Compound; Symmetry; observed; Method; Formation enthalpy [eV atom⁻¹]
TiNiAuAl; #216; -; r2SCAN meta-GGA; -0.48
FeScIn2O6; R3; -; r²SCAN+U; -2.33
Rh₄PdGa₅; #123; -; r2SCAN meta-GGA; -0.69
LiAgHfSe₃; #11; -; r2SCAN meta-GGA; -1.13
Na₂TlNbS₄; #42; -; r²SCAN+rVV10; -1.11
AcScNpO₆; #163; -; r2SCAN meta-GGA; -3.52
Y₂MgIr; #123; -; r2SCAN meta-GGA; -0.52
BaPt₂Sn; #59; -; r2SCAN meta-GGA; -0.82
C22H26CdN8O6; P-1; -; r²SCAN+rVV10; -0.17
YRhIn4; Cmcm; -; r2SCAN meta-GGA; -0.54
Zr₂Rh₃Cd; #164; -; r2SCAN meta-GGA; -0.76
Ba₃UO₆; #14; Ba3UO6 (phase not stated): formation enthalpy = -3210.4 kJ/mol (298.15 K, solution calorimetry); r2SCAN meta-GGA; -3.29
Pt₄Cu₃Ga; #139; -; r2SCAN meta-GGA; -0.36
HfZrPt; #123; -; r2SCAN meta-GGA; -0.79
rubidium aluminum tungstate; #164; -; r2SCAN meta-GGA; -2.56
TlPb4Sb3O13; R3m; -; r2SCAN meta-GGA; -1.43
IrPdZnSn; #119; -; r2SCAN meta-GGA; -0.31
SmYb₄O(BO₃)₃; #8; -; r2SCAN meta-GGA; -3.14
Zr₃CuS; #63; -; r2SCAN meta-GGA; -0.81
NaLaCu₂As₂; #164; -; r2SCAN meta-GGA; -0.80
KCd₂Cl₅; #63; -; r²SCAN+rVV10; -1.64
Ca₂HgO₂Br₂; #12; -; r2SCAN meta-GGA; -2.12
CuZnAl; #62; -; r2SCAN meta-GGA; -0.08
VW₂Ir₃; #47; -; r2SCAN meta-GGA; -0.38
CaGa; #63; -; r2SCAN meta-GGA; -0.54
Li4Y3USe8; R-3m; -; r2SCAN meta-GGA; -1.86
YbAlB₄; #55; -; r2SCAN meta-GGA; -0.51
Tc₂Ru₅Ir; #38; -; r2SCAN meta-GGA; -0.13
Sc4RhZn2Ga; R-3m; -; r2SCAN meta-GGA; -0.65
Na₂Cr₂VSe₆; #12; -; r2SCAN meta-GGA; -1.01
CoNiCu; #156; -; r2SCAN meta-GGA; 0.07
YMnRhSi₂; #119; -; r2SCAN meta-GGA; -0.94